BaSr2V2O8 (R3m, no. 160) by LDA → computed E_g 3.7 eV
GdCuOSe (P4/nmm, no. 129) by HISS → magnetic moment per atom 1.8 μB per atom
Mo7Ag (P4/mmm, no. 123), neutral antisite silver on the molybdenum sublattice (Ag_{Mo}) (site 3 of 3), silver-rich, 32 atoms/cell by PBEsol → E_form 1.8 eV
La6GaSn2(10-10) slab (P-62m, no. 189), t_film = 14.1 Å by PBEsol → workfunction 2.7 eV
Cs2ThH2S4(110) slab (P-1, no. 2), t_film = 9.8 Å by PBEsol → E_vac − E_VBM 4.6 eV
Au3InBi2 (C2/m, no. 12), magnesium atom occupying an indium lattice site (Mg_{In}), 1/6 substitution by optB88-vdW (remark: doubtful: it includes the strain energy of another functional's geometry) → energy of substitution -0.5 eV
CaScGa (P4/nmm), Ge substituting for Ga, 1 in 8 by PBEsol (remark: doubtful: the average over energy may be far from the value at the Fermi level itself, and can even change the other way) → average DOS within approximately ±0.4 eV of the Fermi level 0.700 states/eV per atom
YIr4B4 (P4_2/n, no. 86), carbon atom occupying a boron lattice site (C_{B}), 1/16 substitution by r²SCAN → energy of substitution 2.3 eV
ScTiCu4Al2 (P4/mmm, no. 123) by r²SCAN → lattice parameter a 4.301 angstrom, unit-cell edge length c 6.033 angstrom
TiRuIrSn (I-4m2, no. 119), neutral antisite ruthenium on the titanium sublattice (Ru_{Ti}), 32-atom cell, chemical potentials of the pure elements by HSE06 (remark: doubtful: it includes the strain energy of another functional's geometry) → E_form 2.7 eV
Ag3SF2 (Immm), (010) surface, 7.3 Å film by MS-B86bl (remark: doubtful: it includes the strain energy of another functional's geometry) → surface energy 0.2 J m⁻²
Nb3V2C2N3 (P3m1, no. 156), neutral nitrogen vacancy defect (Va_{N}) (next to 3 Nb and 3 V), supercell size: 40 atoms by r²SCAN → mean radial shift ⟨Δr⟩ of the defect's first neighbours (negative if inward) 0.044 angstrom, maximum host-atom displacement 0.114 angstrom
LaYSi2O7 (C2, no. 5) by r²SCAN (remark: doubtful) → direction-averaged hole mass m_h (harmonic mean) 2.404 m₀
LaPdGaAl(11-20) slab (R3m, no. 160), t_film = 6.4 Å by r2SCAN+SOC → computed E_g 0.0 eV
YTaN2 (P63/mmc), Lu substituting for Y, 1 in 8 by r²SCAN → average DOS within approximately ±0.4 eV of the Fermi level 0.034 states/eV per atom
VCu5Al2 (Pmmm, no. 47), neutral antisite copper on the vanadium sublattice (Cu_{V}), 32-atom cell, chemical potentials of the pure elements by LDA (remark: doubtful: it includes the strain energy of another functional's geometry) → E_form -0.1 eV
ordered Mg0.25Cd0.5Hg0.25Te (Amm2, no. 38), indium atom occupying a cadmium lattice site (In_{Cd}), 1/8 substitution by r²SCAN → lattice parameter a 4.682 angstrom, lattice constant b 9.225 angstrom, unit-cell edge length c 13.09 angstrom, mean dopant-site bond length (CN = 4) 2.904 angstrom, relative change in volume per atom 1.143 %
ordered CuBS0.5Se1.5 (C2, no. 5), phosphorus atom occupying a sulfur lattice site (P_{S}), 1/4 substitution by PBEsol (remark: doubtful) → total spin magnetic moment of the cell 0.142 μB, largest atomic spin magnetic moment 0.021 μB
TiVSnS6 (R3, no. 146), 2D sheet, 2-layer slab by rev-vdW-DF2 → average DOS within approximately ±0.2 eV of the Fermi level 0.306 states/eV per atom
Rb2NbF2Br4 (C2/m, no. 12) by r²SCAN → closest atom–atom distance 1.915 angstrom
SnGe5 (Pmm2, no. 25), neutral antisite germanium on the tin sublattice (Ge_{Sn}), tin-rich, 24 atoms/cell by PET-OMat-S (machine-learned potential) → E_form -0.1 eV
Fe6Mn2Co (R-3, no. 148) by vdW-DF2 (remark: doubtful: it includes the strain energy of another functional's geometry) → enthalpy of mixing ΔH_mix from the P-3m1 end members Fe2Co and Fe2Mn 7.932 meV per atom
Ni2H (P-3m1), (10-10) surface, 10.9 Å film by PBEsol → surface energy 2.5 J m⁻²
SbSeCl, 2D sheet by HSE06 → computed widest band gap in the vicinity of the Fermi level 1.894 eV, computed energy separation between the highest filled and lowest empty states 1.894 eV